Computed values

When tetragonal MgRh$_{4}$In$_{3}$ [I4/mmm, No. 139] is calculated with r²SCAN, the lightness (L*) is 78, the CIE a* is -1, the colour coordinate b* is 4 and the colour coordinate C* (CIELAB) is 4.